Calculated properties

* K2(OH)Cl (P21/m): r2SCAN + SOC valence spin splitting 0.00 meV, valence spin splitting coefficient α 0.00 eV Å, conduction spin splitting 0.00 meV, conduction spin splitting coefficient α 0.00 eV Å
* CaSc2SiN4 (Cmcm): r2SCAN + SOC valence spin splitting 0.00 meV, valence spin splitting coefficient α 0.00 eV Å, conduction spin splitting 0.00 meV, conduction spin splitting coefficient α 0.00 eV Å